formula, space group, case, functional, remark, result
tetragonal Mg2 S1 Se1, "P4/mmm, #123", "(110)-oriented surface, t_film = 10.6 Å", DFT-PBEsol, -, calculated E_gap 2.41 eV
InGaN2, P3m1, "neutral N vacancy (site 2 of 6), 36-atom cell, from the pure elements", DFT-PBEsol, -, defect formation energy 1.60 eV
Cd2HgSSe2, Imm2, "(100) surface, 4.3 Å film", PBE+D3(BJ), -, VBM depth below vacuum 5.57 eV
Na2PdAs2, Cmcm, -, HSE06@PBE, "doubtful: the step to a band edge, which was taken from another method's bands, may not hold here", calculated E_gap 1.04 eV